Calculated properties

Within r²SCAN+rVV10 with HSE06 band edges, S_i in cadmium sulfide CdS [P6_3mc] is found to have an E(2+/+) - E_VBM of 0.24 eV, an E_CBM - E(2+/+) of 1.95 eV, an E(+/0) - E_VBM of 0.54 eV and an E_CBM - E(+/0) of 1.64 eV.
H_i in SnGeS3 [P2_1/c] was studied in DD-RSH-CAM, where its E(+/-) - E_VBM equals 1.39 eV and its E_CBM - E(+/-) equals 1.06 eV.
Within r²SCAN with HSE06 band edges, Eu_La in orthorhombic TaLaO4 (remark: The perfect crystal gains by a distortion that a defect or a carrier set off in another calculation, so it is probably unstable at 0 K, and these numbers are for the undistorted form) is found to have an E(0/-) - E_VBM of 3.48 eV and an E_CBM - E(0/-) of 1.44 eV.
Sr_Hf-W_Hf in ordered Hf0.5Zr0.5O2 [Pc] (atomically ordered alloy) was studied in hybrid DFT (HSE06) (remark: the host may rearrange around Sr_Hf–W_Hf(+2)), where its E(2+/0) - E_VBM equals 0.97 eV and its E_CBM - E(2+/0) equals 4.61 eV.
Al_Zn in SnZn2SiN4 [Pmn2_1] was studied in hybrid DFT (HSE06), where its E(+/0) - E_VBM equals 2.52 eV and its E_CBM - E(+/0) equals 0.03 eV.
H_i in wurtzite-derived Mg2SbN3 was studied in DD-RSH-CAM, where its E(+/0) - E_VBM equals 3.28 eV and its E_CBM - E(+/0) equals 0.04 eV.
Interstitial P in Sr3AlP3 [Cmce] was studied in r²SCAN+rVV10 with HSE06 band edges, where its E(3+/2+) - E_VBM equals 0.36 eV, its E_CBM - E(3+/2+) equals 1.43 eV, its E(2+/+) - E_VBM equals 0.46 eV, its E_CBM - E(2+/+) equals 1.33 eV, its E(+/0) - E_VBM equals 0.60 eV and its E_CBM - E(+/0) equals 1.19 eV.
P_S in shandite-type SnInCo3S2 was studied in r²SCAN with HSE06 band edges, where its E(0/-) - E_VBM equals 0.01 eV and its E_CBM - E(0/-) equals 0.71 eV.
Within r²SCAN with HSE06 band edges, Cd_Ag in CdCuAgSiSe4 [I-4] is found to have an E(+/0) - E_VBM of 1.36 eV and an E_CBM - E(+/0) of 0.01 eV.
H_i in 2H-SiC [P6_3mc] was studied in hybrid DFT (HSE06), where its E(+/-) - E_VBM equals 1.75 eV and its E_CBM - E(+/-) equals 1.41 eV.
Ho_Sr in strontium gallium tantalum oxide Sr2GaTaO6 [I4/m] was studied in r²SCAN with HSE06 band edges (remark: further charges may be stable; 4f levels left out), where its E(+/0) - E_VBM equals 4.68 eV and its E_CBM - E(+/0) equals 0.98 eV.
N_Br in ThNBr [P4/nmm] was studied in r²SCAN+rVV10 with HSE06 band edges (remark: further charges may be stable), where its E(+/0) - E_VBM equals 1.36 eV, its E_CBM - E(+/0) equals 2.27 eV, its E(0/2-) - E_VBM equals 2.35 eV and its E_CBM - E(0/2-) equals 1.28 eV.
Within hybrid DFT (HSE06), Cr_Na in Na2RbBO3 [Pmmn] is found to have an E(2+/+) - E_VBM of 1.30 eV, an E_CBM - E(2+/+) of 3.55 eV, an E(+/0) - E_VBM of 3.94 eV and an E_CBM - E(+/0) of 0.92 eV.
V_Nb in niobium iridium gallium antimonide Nb2Ir2GaSb [I-42d] was studied in hybrid DFT (HSE06) (remark: further charges may be stable), where its E(+/0) - E_VBM equals 0.55 eV, its E_CBM - E(+/0) equals 0.43 eV, its E(0/2-) - E_VBM equals 0.58 eV, its E_CBM - E(0/2-) equals 0.39 eV, its E(2-/3-) - E_VBM equals 0.74 eV and its E_CBM - E(2-/3-) equals 0.23 eV.
H_i in La2SiO4Se [Pbcm] was studied in hybrid DFT (HSE06) (remark: further charges may be stable), where its E(+/-) - E_VBM equals 1.96 eV and its E_CBM - E(+/-) equals 1.80 eV.
Mg on Si's site in Mg2SiO4 [Cmc21] was studied in r²SCAN with HSE06 band edges (remark: further charges may be stable), where its E(-/2-) - E_VBM equals 2.17 eV and its E_CBM - E(-/2-) equals 4.57 eV.
Al on Mg's site in CaAl2Si2-type BaMg2As2 [P-3m1] was studied in DD-RSH-CAM, where its E(+/0) - E_VBM equals 1.80 eV and its E_CBM - E(+/0) equals 0.03 eV.
Within hybrid DFT (HSE06), V_S in Cd4TeSe2S [I-42m] is found to have an E(2+/0) - E_VBM of 1.01 eV and an E_CBM - E(2+/0) of 0.55 eV.
Within r²SCAN with HSE06 band edges, Sn on Bi's site in half-Heusler ScNiBi [F-43m] (remark: Its formation energy is below zero at every Fermi level, so either the crystal takes up this defect in bulk, or a competing phase that would limit it isn't listed) is found to have an E(0/-) - E_VBM of 0.01 eV and an E_CBM - E(0/-) of 0.25 eV.
O_i in 9R perovskite BaSiO3 was studied in hybrid DFT (HSE06) (remark: further charges may be stable), where its E(0/2-) - E_VBM equals 2.39 eV and its E_CBM - E(0/2-) equals 2.92 eV.
C_O-Ti_Zr in baddeleyite (ZrO2) was studied in PBE0, where its E(4+/2+) - E_VBM equals 2.92 eV and its E(2+/2-) - E_VBM equals 3.59 eV.
Within r²SCAN+rVV10 with HSE06 band edges, N on Te's site in Cu2HgGeTe2Se2 [C2] is found to have an E(0/-) - E_VBM of 0.06 eV and an E_CBM - E(0/-) of 0.36 eV.
Within r²SCAN+rVV10 with HSE06 band edges, V_As in ordered AlSb0.75As0.25 [P-43m] (remark: further charges may be stable) is found to have an E(3+/+) - E_VBM of 0.01 eV, an E_CBM - E(3+/+) of 1.41 eV, an E(+/-) - E_VBM of 0.69 eV and an E_CBM - E(+/-) of 0.73 eV.
Pd_Sb in PdLaSbO6 [P312] was studied in hybrid DFT (HSE06), where its E(+/0) - E_VBM equals 0.36 eV, its E_CBM - E(+/0) equals 3.19 eV, its E(0/-) - E_VBM equals 0.91 eV and its E_CBM - E(0/-) equals 2.64 eV.